Computed values

1. YScTa2O8 in I-4, on the lattice of YLuTa2O8: HSE calculated band gap Eg 5.52 eV